First-principles data

C-type Y2O3, Si_Y–Al_Y center, charge 0, spin 1/2, on the Y site with 6 O at a mean 2.28 Å and the Y site with 6 O at a mean 2.28 Å, about C1 symmetry, nucleus: Y with 6 O at 2.22 to 2.79 Å, 3.91 Å from the atom with the most spin; DD-PBE0 on HSE06 geometries (remark: hardly checked against measurements for such a metal; this charge is never the stable one; the orbital term is left out, and may be large; the isotropic part lacks core polarization); isotropic ⁸⁹Y hyperfine coupling a: -68.8 MHz; axial ⁸⁹Y hyperfine coupling b (A∥ = a + 2b): -5.21 MHz